Computed values

Task: estimate the ωB97X-D3(BJ) result for the reactant complex of the gas-phase ligand exchange Pt(acac)2 + BCl3 → Pt(acac)Cl + BCl2OC(CH3)(CHC(CH3)(O)) (singlet; acac: acetylacetonate).
Answer: B-O distance (bond that the reaction forms) 1.57 Å and B-O Mayer bond order (bond that the reaction forms) 0.66

Task: estimate the ωB97X-D3(BJ) result for the precursor complex in the gas-phase ligand metathesis of SiH₂(OCH₃)₂ with BH₃ giving SiH₃OCH₃ and BH₂OCH₃ (total electron spin 0).
Answer: B-O distance (bond that the reaction forms) 1.64 Å and B-O Mayer bond order (bond that the reaction forms) 0.51